DFT results

The (1 0 0) surface of milotaite (PdSbSe) (sites: 1) was studied in RPA, on RPBE's structures, where its E_ads^RPA(OOH) equals 3.64 eV.